Calculations on InGa3P2Sb2 in Cmm2 (P1 ordered phase) with WC (remark: doubtful: it includes the strain energy of another functional's geometry) yield an energy relative to the Cmm2 order of 0.004 meV/atom.